formula; case; method; remark; initial-state Hf 4f XPS shift produced by the defect at a single atomic site 3.2 Å from its center [eV]; initial-state Hf 4f XPS shift produced by the defect at a single atomic site 3.3 Å from its center [eV]; initial-state ΔBE(O 1s) due to the defect (single atom, lower ΔBE of 2 site types 3.4 Å from defect center) [eV]; defect-induced O 1s core-level binding energy shift (initial-state approximation, single atom at 3.4 Å from the defect centre, higher-valued of 2 groups there) [eV]
all-amorphous HfO₂-on-In₃GaZn₂O₈ stack; "interstitial H (charge +1; 5.6 Å into the amorphous HfO2 from the interface; nearest its centre are H at 0.0 Å, O at 1.0 Å and O at 1.8 Å) in a stack"; PBEsol on HSE06 geometries; "atoms' shifts narrowly missed their lab check; one small model of the interface"; 0.16; 0.25; 0.14; 0.31